Simulation summary

Q: What does WC give for 15R-SiC (uniaxial strain ∥ [0001]: -0.5%)?
A: The orientationally averaged effective hole mass (harmonic average) is 0.629 m0.
Experiment gives unstrained SiC (phase not stated) a hole mass of 1 m_e (mean value).